Computed values

Compound  Symmetry  System  Functional  Remark  Result
CoAl  Pm-3m  under a constant hydrostatic pressure of 4 GPa, in tension along [100], other stresses relaxed, stress and strain counted from the hydrostatic state  DFT (r2SCAN)  not checked against measurements; run without spin, though a magnetic state lies lower at the highest stress; approximate; only a few wavevectors were tested  true stress at the onset of the first instability (soft phonon mode) 26.2 GPa; engineering strain at which the crystal first becomes unstable in tension 27.1 %
beta-Si3N4  P63/m  B on Si's site next to O on N's site, on the N site with 3 Si neighbours at a mean 1.74 Å, net spin 1 μB at charge -1 and 0 μB at charge -2, in a metastable form at charge -2  DD-r2SCAN  one charge is never the lowest (negative U); the pair isn't bound at some charges; such values missed their lab check  E_opt (vertical), electron photoionization to the conduction band from charge -2 2.91 eV; vertical emission energy for radiative hole capture at charge state -2 4.04 eV
amorphous SiO2 network averaging 1/6 OH group per Si atom (model stoichiometry Si36O75H6)  -  reaction Si-O + HBr → Si-Br + H-O of one molecule with one Si-O bond, lowest found in a search over such bonds  PBE0-D3(BJ) on r2SCAN+rVV10 geometries  the same calculation in r2SCAN+rVV10 missed its lab check on reaction energies; the glass is a bond-switching model  reaction energy ΔE referenced to the isolated molecule and the bare glass, negative if favorable -0.15 eV
planar-constrained hexagonal h-AlN with 16.7% of the cations replaced by Ca and 16.7% by Ge  -  stress-free, one quasi-random Al32Ca8Ge8N48 cell  r2SCAN+rVV10  not checked against measurements  energy relative to the wurtzite-type (B4) structure 298.2 meV per formula unit
amorphous Ga-Zn mixed oxide with a molar Ga-to-Zn ratio of 5:1  -  O atom (bonded to 2 Ga and 2 Zn; 3.08 Å from the defect) at an O vacancy (charge 0; the missing O was bonded to 3 Ga; nearest metals Ga at 1.2 Å, Ga at 1.7 Å, Ga at 2.6 Å, Ga at 3.1 Å and Ga at 3.1 Å)  LAK on r2SCAN geometries  such values missed their lab check; a learned potential made the glass; includes a lasting rearrangement of the glass  ¹⁷O quadrupolar coupling constant C_Q 2.98 MHz
aqueous conversion of [Sn(C2HO4)(H2O)3]⁺ (roughly square pyramidal, singlet, ligand bound by 2 carboxyl O, protonated at carboxyl O) to [Sn(C2HO4)(H2O)4]⁺ (pentagonal pyramidal, singlet, ligand bound by 2 carboxyl O, protonated at carboxyl O)  -  balanced by liquid water; ligand, in any protonation state: oxalate  ωB97M-V/SMD//B3LYP-D4 with no outer waters  not checked against measurements  ΔG° at 25 °C 7.1 kJ/mol
hexagonal niobium mononitride  P-6m2  Pd diffusing interstitially  DFT (r2SCAN)  -  Bader charge on Pd in the most stable configuration -0.48 e; m_Pd, lowest-energy state 0 μB; defect relaxation volume in the ground state 23.2 Å³; shortest Pd-N distance in the lowest-energy state 1.96 Å; shortest Pd-Nb distance in the lowest-energy state 2.35 Å
Pca2₁ HfO2 with 6.25% Ba on cation sites, compensated by vacancies on 3.12% of O sites  -  clamped to the polar phase's (111) plane at 0% biaxial strain, in its own lowest orientation, one quasi-random Hf30Ba2O62 cell  r2SCAN+rVV10  -  effective CN of Ba 6.7; average length of bonds to Ba 2.599 Å; effective CN of Hf 6.5; average length of bonds to Hf 2.125 Å; effective CN of O 3.2; average length of bonds to O 2.125 Å
ZB gallium(III) arsenide  -  vacancy–Se complex (VGa–SeAs), in its lowest form at each charge  DD-r2SCAN  -  ε(2-/-) − E_v 0.52 eV; pressure coefficient of ε(-1/-2) − E_V -7 meV/GPa; pressure coefficient of E_C − ε(-1/-2) 121 meV/GPa
cubic yttrium(III) oxide  Ia-3  Si dopant on an Y site (SiY), charge +2, spin 1/2, on the Y site with 6 O at a mean 2.28 Å, about C1 symmetry  hybrid DFT (HSE06)  -  sum of O atomic spin populations 1.03 electrons; sum of Si atomic spin populations 0.00 electrons; sum of Y atomic spin populations -0.03 electrons
h-La2O3(0001), bare  -  etch step COF2(g) → COF (on 1 La and 1 O) + F (on 3 La), with the surface's La-O formed (COF2 breaking its C-F bond), 1.20 nm² cell  r2SCAN+rVV10  the saddle covers only a later part of the step; so low a frequency is only rough  lower bound for the imaginary wavenumber at the transition state 160 cm^-1
ZnInGaO4  R3m  W on In's site, ordered model, charge +2, 1 unpaired electron, no free-carrier scattering, 1e20 defects/cm³, 300 K, relaxation-time approximation  HSE06 (partly with r2SCAN force constants) + T-matrix and Boltzmann transport  the same calculation in r2SCAN missed its lab check on dopants that give free carriers; the defect's scattering is probably a little low; leaves out scattering by the defect's spin or reorientation; the change in the bonds probably reaches beyond the atoms calculated; the real, disordered material conducts heat much less well  frequency up to which the spectral thermal conductivity integrates to 50% of κ_lat 1.4 THz; phonon MFP Λ at κ_cum/κ_L = 50% 220 nm